Calculated properties

Bi2SeBr (#166); r2SCAN+rVV10; mass density: 7.22 g cm⁻³; formation energy ΔE_cp relative to the most competing phases: 26 meV atom⁻¹; cohesive energy: 2.77 eV per atom; D(E_F): 0.09 per eV per atom